First-principles data

formula; symmetry; functional; net magnetic moment [μB per atom]
AsCrFe; P-62m; r²SCAN; 0.38
Ba4MgO12Pu3; C2/m; r²SCAN; 0.00
La4CoAg3; P4/mmm; r²SCAN; 0.00
Ag4F7Zn; C2/m; r²SCAN; 0.08
Se8VW3; P-6m2; r2SCAN+rVV10; 0.08
Cl2EuF12Ra6; P-6; r²SCAN; 0.33
plutonium; P21/m; r²SCAN; 0.00
Fe6PdRh5; Immm; r²SCAN; 2.13
Cs3EuP2S8; P21; r2SCAN+rVV10; 0.43
CoCuHf2; P21/m; r²SCAN; 0.00
Sc2FeSi2; C2/m; r²SCAN; 0.00
Na2PaS6Sc2; C2/m; r²SCAN; 0.09